With r2SCAN meta-GGA, we obtain for tetragonal BaAuGa2Sn in I4mm, No. 107 an elastic constant C11 of 81.8 GPa, an elastic constant C12 of 46.6 GPa, an elastic constant C13 of 45.5 GPa, an elastic constant C33 of 80.6 GPa, an elastic constant C44 of 28.1 GPa and an elastic constant C66 of 26.4 GPa.

With r2SCAN meta-GGA, we obtain for cubic Sm3Ni6Ga2 in Im-3m, No. 229 an elastic constant C11 of 150 GPa, an elastic constant C12 of 79.4 GPa and an elastic constant C44 of 62.0 GPa.

With r²SCAN+U, we obtain for monoclinic RbNa2Fe3(P2O7)2Cl in C2/c, No. 15 an elastic constant C46 of -5.0 GPa.

Calculations on monoclinic MnPd6Ga2 in C2/m, No. 12 with r2SCAN meta-GGA yield an elastic constant C46 of -13.7 GPa.